DFT results

formula	space group	theory	result
Al2 Pd8 Se1	No. 123	r²SCAN	interband ε2 (0.5 eV) 32; interband ε2 (0.75 eV) 50; interband ε2 (1 eV) 55; interband ε2 (1.25 eV) 54; interband ε2 (1.5 eV) 52; interband ε2 (2 eV) 23
Hf2 Mo1	No. 139	r²SCAN	interband ε2 (0.5 eV) 42; interband ε2 (0.75 eV) 53; interband ε2 (1 eV) 34; interband ε2 (1.25 eV) 23; interband ε2 (1.5 eV) 19; interband ε2 (2 eV) 15
Ca1 Ir1 Sb2	No. 129	r²SCAN	interband ε2 (3 eV) 7.9; interband ε2 (5 eV) 7.4
B2 Ca3 Ir7	No. 166	r²SCAN	interband ε2 (3 eV) 10; interband ε2 (5 eV) 6.0